DFT results

Within DFT-LDA, Sb_Ge (site 5 of 5) in germanium carbide (GeC) (space group No. 8) (1/15 substitution) (remark: doubtful) is found to have a net spin moment of the cell of 0.000 μB and a largest spin moment on one atom of 0.000 μB. Within GGA-PBE, N_O (3-fold site) in monoclinic hafnium oxide (space group No. 14) (dopant: N, 12.5%) is found to have a net spin moment of the cell of 1 μB and a largest spin moment on one atom of 0.258 μB. Within GGA-PBEsol, neutral Vac_Al (site 1 of 3) in InAl3N4 (space group No. 8) (32-atom host supercell) (remark: doubtful: the moment doesn't fit the electron count, so bands are partly filled on this k-mesh) is found to have a net spin moment of the cell of 2.106 μB and a largest spin moment on one atom of 0.421 μB. Neutral Vac_Al in InAlN2 (space group No. 156) (36-atom host supercell) was studied in r²SCAN, where its net spin moment of the cell equals 3 μB and its largest spin moment on one atom equals 0.504 μB.